With PBE0@PBE, we obtain for Na2Te (Fm-3m) a computed bandgap energy of 3.49 eV.